Calculated properties

otherwise uncovered (110) surface of InP, reaction Cl* + H* → HCl(g) (recombinative desorption) at two top atoms that face each other across a trough (In-Cl and P-H), slab model with a 1.47 nm² lateral cell by transition-state theory on RPBE//r2SCAN+rVV10 (remark: r2SCAN+rVV10 missed its lab check on barriers; the saddle may be that of another motion) -> log10 k (k in s⁻¹) at 400 °C 7.2, log10 k (k in s⁻¹) at 550 °C 8.4, log10 k (k in s⁻¹) at 700 °C 9.3
amorphous Ga-Zn-O with Ga:Zn = 1:5, O atom (bonded to 4 Zn; 3.66 Å from the defect) at interstitial H (charge -1; as a hydroxyl; nearest metals Zn at 2.2 Å, Zn at 2.3 Å, Zn at 2.3 Å, Zn at 2.4 Å and Zn at 2.5 Å) by LAK on r2SCAN geometries (remark: such values missed their lab check; a learned potential made the glass; it may ionize in a larger cell; metals trap two of the electrons, and in HSE06 such forms are almost never as stable as charge +1) -> NQCC C_Q for ¹⁷O 2.00 MHz
Cu2O (Pn-3m), Ar migration by the interstitial mechanism, path: the lowest for long-range travel, charge 0 by r²SCAN (remark: an unconfirmed saddle; not checked against measurements) -> migration barrier 0.09 eV
elementary step HCOOH* ⟶ HCOO* + H* on a Ru(0001) surface precovered with trimethylenemethane, C(CH2)3, at 2.9 nm⁻², 1.02 nm² cell, tmm: trimethylenemethane by harmonic transition-state theory on r2SCAN+rVV10//rev-vdW-DF2 (remark: the same calculation in rev-vdW-DF2 missed its lab check on clean surfaces' barriers; the barrier may be too high, as the path starts above the reactants' lowest state) -> 200 °C forward rate constant, log10(k/s⁻¹) 8.8, 300 °C forward rate constant, log10(k/s⁻¹) 9.6, 400 °C forward rate constant, log10(k/s⁻¹) 10.2, log10 of the reverse rate coefficient in s⁻¹ per surface site at 300 °C, for unit coverages of the reacting species 0.4